Simulation summary

- TaB2F8 (space group C2/m): r2SCAN+D3(BJ) D_calc 3.916 g/cm^3, mean distance to the closest neighbouring atom 1.456 Å, unit cell dimension a 11.90 Å, unit cell dimension b 4.900 Å, cell parameter along the c axis 5.228 Å, β (conventional cell) 99.40 °